Computed values

Q: What does DFT-PBEsol give for NiAs-type CrTe (space group #194)?
A: The formation energy per atom is 0.1 eV per atom.